Simulation summary

Compound & Space group & Case & Method & Remark & Result \\
\hline
BaTi5O11 & P21/c & neutral Ba vacancy, 68-atom cell & MS1 & doubtful & total magnetic moment per cell 2 μ_B \\
IrPdSi2 (010) surface & Pmc21 & film thickness 12.1 Å & vdW-DF & doubtful & WF 4.27 eV \\